Formula & Space group & Method & Result \\
\hline
MnFe6Si & Cmmm & DFT-r2SCAN & bulk modulus 162 GPa \\
TmSc$_{3}$O$_{6}$ & P2$_{1}$/m, no. 11 & DFT-r2SCAN & density 5.73 g/cm³; energy above competing phases 75 meV/atom \\
Hf$_{9}$Zn$_{7}$ & Pm$\bar{3}$m, no. 221 & DFT-r2SCAN & formation energy -0.15 eV per atom \\
HgNi$_{3}$O$_{4}$(10$\bar{1}$0) slab & P6$_{3}$/mmc, no. 194 & r2SCAN+U & surface energy 1.01 J/m² \\
Co$_{2}$RuBe$_{3}$ & C2/m, no. 12 & DFT-r2SCAN & density 7.10 g/cm³; energy above competing phases 101 meV/atom; cohesive energy 4.70 eV/atom; states at Fermi level 0.46 per eV per atom \\
RuSbTe$_{4}$ & P6$_{3}$/mmc, no. 194 & r2SCAN+rVV10 & density 7.30 g/cm³; energy above competing phases 247 meV/atom; cohesive energy 3.26 eV/atom; states at Fermi level 0.69 per eV per atom \\
ScPdBe$_{2}$ & Fm$\bar{3}$m, no. 225 & DFT-r2SCAN & density 5.51 g/cm³; energy above competing phases 160 meV/atom; cohesive energy 4.32 eV/atom; states at Fermi level 0.32 per eV per atom \\
In$_{2}$SnTe & I$\bar{4}$2d, no. 122 & r2SCAN+rVV10 & magnetic moment 0.00 μB per atom \\
La$_{2}$TcC$_{2}$ & Pnma, no. 62 & DFT-r2SCAN & bulk modulus 91 GPa \\
Fe$_{2}$Co$_{4}$AlSi(112) slab & P4/mmm, no. 123 & DFT-r2SCAN & surface energy 2.53 J/m² \\
Y4O5 & P-43m & DFT-r2SCAN & volume 16.8 Å³ per atom \\
TaOs$_{8}$C & Cmcm, no. 63 & DFT-r2SCAN & density 20.77 g/cm³; energy above competing phases 116 meV/atom; cohesive energy 8.07 eV/atom; states at Fermi level 0.55 per eV per atom \\
Mn$_{4}$Ni$_{3}$Al(001) slab & Imm2, no. 44 & DFT-r2SCAN & surface energy 1.99 J/m² \\
TiNb & P$\bar{3}$c1, no. 165 & DFT-r2SCAN & formation energy 0.13 eV per atom \\
Sr$_{2}$LaCoO$_{5}$ & Pmma, no. 51 & r2SCAN+U & density 6.02 g/cm³; energy above competing phases 13 meV/atom \\
Ti$_{4}$Fe$_{3}$Zn$_{5}$ & P$\bar{6}$m2, no. 187 & DFT-r2SCAN & formation energy -0.24 eV per atom \\
Ca4Zn2NiO2S5 & C2/m & DFT-r2SCAN & density 3.40 g/cm³; energy above competing phases 176 meV/atom; cohesive energy 4.40 eV/atom; states at Fermi level 0.24 per eV per atom \\
Zr2Te3F2 & P2/m & r2SCAN+rVV10 & formation energy -2.07 eV per atom \\
CaRuO$_{5}$ & P1, no. 1 & DFT-r2SCAN & density 3.53 g/cm³; energy above competing phases 87 meV/atom; cohesive energy 4.70 eV/atom \\
Be$_{4}$AlC$_{2}$N & P6$_{3}$mc, no. 186 & r2SCAN+rVV10 & volume 7.7 Å³ per atom \\
BaNiC2 & P4/mmm & DFT-r2SCAN & density 4.30 g/cm³; cohesive energy 5.59 eV/atom; states at Fermi level 0.132 per eV per atom \\
CaMn$_{2}$Ge$_{2}$H & P4/mmm, no. 123 & DFT-r2SCAN & volume 15.7 Å³ per atom \\
Mg4NiO5 & I4/m & DFT-r2SCAN & largest atomic moment 1.61 μB; magnetisation 0.00 T; lead of parallel spins over the best other order -72 meV per magnetic atom \\
CuMn3F8 & P1 & r2SCAN+U & largest atomic moment 4.30 μB; magnetisation 0.00 T; lead of parallel spins over the best other order -28 meV per magnetic atom \\